Task: estimate the HSE06 on r²SCAN geometries result for an In atom (bonded to 5 O; 2.87 Å from the defect) at interstitial H (charge -1; as H on metal; nearest metals Zn at 1.6 Å, Zn at 1.8 Å, In at 2.9 Å, Zn at 3.0 Å and In at 3.3 Å) in amorphous In-Ga-Zn-O (In:Ga:Zn = 1:1:4) (remark: such values missed their lab check, which had only other elements; a learned potential made the glass; usually not the lowest form at this charge).
Answer: ¹¹⁵In C_Q 282 MHz

Q: What does LAK on r²SCAN geometries give for an In atom (bonded to 5 O; 2.64 Å from the defect) at an O vacancy holding one H (charge +1; as H on metal; the missing O was bonded to 2 In and 2 Zn; nearest metals Zn at 1.8 Å, Zn at 1.8 Å, In at 2.6 Å, In at 2.7 Å and Ga at 2.8 Å) in amorphous InGaZnO4 cooled from the melt at 270 K/ps (remark: such values missed their lab check, which had only other elements; a learned potential made the glass)?
A: The ¹¹⁵In C_Q is 293 MHz.

Task: estimate the LAK on r²SCAN geometries result for an In atom (bonded to 5 O at 2.11 to 2.24 Å) (the higher in coupling of 2 such) in amorphous In-Ga-Zn-O (In:Ga:Zn = 2:1:1) (quenched structure 2, no defects) (remark: such values missed their lab check, which had only other elements; a learned potential made the glass).
Answer: ¹¹⁵In C_Q 228 MHz

Q: What does HSE06 on r²SCAN geometries give for an In atom (bonded to 5 O and 1 H; to 5 O without the defect; 2.09 Å from the defect) at interstitial H (charge -1; as H on metal; nearest metals In at 1.7 Å, In at 2.1 Å, Zn at 2.9 Å, Ga at 3.0 Å and In at 3.1 Å) in amorphous In-Ga-Zn-O (In:Ga:Zn = 4:2:3) (remark: such values missed their lab check, which had only other elements; a learned potential made the glass; usually not the lowest form at this charge)?
A: The ¹¹⁵In C_Q is -146 MHz.

Task: estimate the HSE06 on r²SCAN geometries result for an In atom (bonded to 6 O at 2.10 to 2.56 Å) in a-In-Ga-O (cation ratio In:Ga = 2:1) (quenched structure 2, no defects) (remark: such values missed their lab check, which had only other elements; a learned potential made the glass).
Answer: ¹¹⁵In C_Q 107 MHz

Task: estimate the LAK on r²SCAN geometries result for an In atom (bonded to 6 O at 2.09 to 2.31 Å) in amorphous In-Ga-Zn-O (In:Ga:Zn = 3:1:1) (quenched structure 3, no defects) (remark: such values missed their lab check, which had only other elements; a learned potential made the glass).
Answer: ¹¹⁵In C_Q 82 MHz

Q: What does r²SCAN with semicore states give for an In atom (bonded to 5 O at 2.07 to 2.20 Å) in amorphous In-Ga-Zn oxide (In:Ga:Zn = 5:1:3) (defect-free, quenched sample 3) (remark: such values missed their lab check, which had only other elements; a learned potential made the glass)?
A: The ¹¹⁵In C_Q is -238 MHz.

Task: estimate the LAK on r²SCAN geometries result for an In atom (bonded to 5 O; 3.32 Å from the defect) at interstitial H (charge +1; as a hydroxyl; nearest metals In at 2.7 Å, In at 2.7 Å, In at 2.8 Å, In at 3.1 Å and In at 3.3 Å) in glassy In2O3 (remark: such values missed their lab check, which had only other elements; a learned potential made the glass; includes a lasting rearrangement of the glass).
Answer: ¹¹⁵In C_Q 351 MHz

Q: What does HSE06 on r²SCAN geometries give for an In atom (bonded to 6 O; 3.53 Å from the defect) at an O vacancy holding one H (charge +1; as H on metal; the missing O was bonded to 2 Ga and 1 Zn; nearest metals Ga at 1.7 Å, Ga at 1.9 Å, Zn at 2.0 Å, In at 3.2 Å and Zn at 3.4 Å) in amorphous In-Ga-Zn oxide (In:Ga:Zn = 1:1:2) (remark: such values missed their lab check, which had only other elements; a learned potential made the glass)?
A: The ¹¹⁵In C_Q is 186 MHz.

Task: estimate the r2SCAN result for an In atom (bonded to 5 O; 3.78 Å from the defect) at interstitial H (charge -1; as H on metal; nearest metals Zn at 1.7 Å, Zn at 1.8 Å, In at 2.1 Å, Zn at 3.1 Å and Zn at 3.7 Å) in a-In-Zn-O (cation ratio In:Zn = 1:2) (remark: such values missed their lab check, which had only other elements; a learned potential made the glass; usually not the lowest form at this charge).
Answer: ¹¹⁵In C_Q -108 MHz and EFG asymmetry parameter η 0.53

Task: estimate the r2SCAN result for an In atom (bonded to 5 O at 2.01 to 2.23 Å) in amorphous In-Ga-Zn-O (In:Ga:Zn = 10:1:1) (quenched structure 3, no defects) (remark: such values missed their lab check, which had only other elements; a learned potential made the glass; the sign means little, as η is near 1).
Answer: ¹¹⁵In C_Q 161 MHz and EFG asymmetry parameter η 0.96

Task: estimate the HSE06 on r²SCAN geometries result for an In atom (bonded to 6 O; 3.26 Å from the defect) at interstitial H (charge -1; as H on metal; nearest metals Ga at 1.7 Å, Ga at 1.8 Å, Ga at 2.3 Å, Ga at 2.8 Å and In at 3.3 Å) in a-In-Ga-O (cation ratio In:Ga = 1:5) (remark: such values missed their lab check, which had only other elements; a learned potential made the glass; usually not the lowest form at this charge).
Answer: ¹¹⁵In C_Q -255 MHz

Q: What does r2SCAN give for an In atom (bonded to 6 O; 3.87 Å from the defect) at an O vacancy (charge 0; the missing O was bonded to 3 In; nearest metals In at 1.5 Å, In at 1.9 Å, In at 2.9 Å, In at 3.5 Å and In at 3.7 Å) in amorphous In-Ga-Zn-O (In:Ga:Zn = 4:1:1) (remark: such values missed their lab check, which had only other elements; a learned potential made the glass; the structure isn't a minimum in HSE06)?
A: The ¹¹⁵In C_Q is 133 MHz and the EFG asymmetry parameter η is 0.67.

Q: What does r2SCAN give for an In atom (bonded to 6 O; 3.54 Å from the defect) at interstitial H (charge -1; as a hydroxyl; nearest metals In at 2.6 Å, In at 2.6 Å, In at 2.7 Å, Ga at 2.8 Å and Ga at 2.9 Å) in a-In-Ga-O (cation ratio In:Ga = 3:1) (remark: such values missed their lab check, which had only other elements; a learned potential made the glass; it may ionize in a larger cell; metals trap two of the electrons, and in HSE06 such forms are almost never as stable as charge +1)?
A: The ¹¹⁵In C_Q is -110 MHz and the EFG asymmetry parameter η is 0.36.

Q: What does LAK on r²SCAN geometries give for an In atom (bonded to 5 O; to 6 O without the defect; 3.35 Å from the defect) at interstitial H (charge +1; as a hydroxyl; nearest metals Ga at 2.5 Å, Zn at 2.5 Å, In at 3.0 Å, Ga at 3.4 Å and In at 3.4 Å) in amorphous In-Ga-Zn-O (In:Ga:Zn = 1:4:1) (remark: such values missed their lab check, which had only other elements; a learned potential made the glass)?
A: The ¹¹⁵In C_Q is 338 MHz.

Task: estimate the LAK on r²SCAN geometries result for an In atom (bonded to 5 O at 2.05 to 2.45 Å) in a-In-Zn-O (cation ratio In:Zn = 1:1) (quenched structure 2, no defects) (remark: such values missed their lab check, which had only other elements; a learned potential made the glass; the sign means little, as η is near 1).
Answer: ¹¹⁵In C_Q 223 MHz

Q: What does r²SCAN with semicore states give for an In atom (bonded to 5 O at 2.06 to 2.28 Å) in amorphous In-Ga-Zn-O (In:Ga:Zn = 2:1:2) (quenched structure 4, no defects) (remark: such values missed their lab check, which had only other elements; a learned potential made the glass)?
A: The ¹¹⁵In C_Q is 270 MHz.

Task: estimate the r²SCAN with semicore states result for an In atom (bonded to 6 O at 2.10 to 2.48 Å) in a-In-Ga-O (cation ratio In:Ga = 1:1) (quenched structure 3, no defects) (remark: such values missed their lab check, which had only other elements; a learned potential made the glass; the sign means little, as η is near 1).
Answer: ¹¹⁵In C_Q -184 MHz

Q: What does LAK on r²SCAN geometries give for an In atom (bonded to 5 O; 3.23 Å from the defect) at interstitial H (charge -1; as a hydroxyl; nearest metals Zn at 2.4 Å, Ga at 2.5 Å, Zn at 2.6 Å, In at 2.8 Å and In at 3.0 Å) in amorphous In-Ga-Zn-O (In:Ga:Zn = 5:1:6) (remark: such values missed their lab check, which had only other elements; a learned potential made the glass; it may ionize in a larger cell; metals trap two of the electrons, and in HSE06 such forms are almost never as stable as charge +1)?
A: The ¹¹⁵In C_Q is -134 MHz.

Task: estimate the HSE06 on r²SCAN geometries result for an In atom (bonded to 5 O; 3.30 Å from the defect) at interstitial H (charge +1; as a hydroxyl; nearest metals Zn at 2.3 Å, Ga at 2.4 Å, Zn at 2.7 Å, In at 2.8 Å and Ga at 2.9 Å) in amorphous In-Ga-Zn oxide (In:Ga:Zn = 3:1:2) (remark: such values missed their lab check, which had only other elements; a learned potential made the glass).
Answer: ¹¹⁵In C_Q -304 MHz

Q: What does r²SCAN with semicore states give for an In atom (bonded to 6 O at 2.08 to 2.32 Å) in a-In-Zn-O (cation ratio In:Zn = 5:1) (quenched structure 2, no defects) (remark: such values missed their lab check, which had only other elements; a learned potential made the glass)?
A: The ¹¹⁵In C_Q is -220 MHz.

Q: What does HSE06 on r²SCAN geometries give for an In atom (with a share of the trapped electrons; neighbours O at 2.12, 2.17, 2.26 and 2.37 Å; nearest metal In at 2.77 Å; 2.68 Å from the defect) at interstitial H (charge -1; as a hydroxyl; nearest metals Ga at 2.3 Å, Ga at 2.5 Å, In at 2.7 Å, Ga at 2.9 Å and In at 3.1 Å) in a-In-Ga-O (cation ratio In:Ga = 1:2) (remark: such values missed their lab check, which had only other elements; a learned potential made the glass; metals trap two of the electrons, and in HSE06 such forms are almost never as stable as charge +1)?
A: The ¹¹⁵In C_Q is 278 MHz and the EFG asymmetry parameter η is 0.51.